With SCAN, we obtain for tin silicide (SnSi₅) (space group I4̄m2, No. 119) a hole effective mass (harmonic mean over directions) of 0.197 m_e.

Calculations on lanthanum cadmium germanide (LaCdGe) (space group P6₃/mmc, No. 194) (on the lattice of LaAuGe) with r2SCAN yield a calculated E_gap of 0.0 eV.

With GW (G0W0@PBE), we obtain for sphalerite ZnTe a calculated min. direct gap of 2.270 eV. When ZnTe (F-43m) is measured, the band gap is 2.25 eV (cubic, 300 K).

With PBEsol, we obtain for HfSiC₂ (space group P3m1, No. 156) a static dielectric constant of 18.